In3GaP3Sb (R3m) by r2SCAN -> effective mass of electrons 0.06 mₑ
orthorhombic CsKPdCl4 (Pmmm, orthorhombic) by LDA (remark: doubtful) -> effective mass of electrons 1.23 mₑ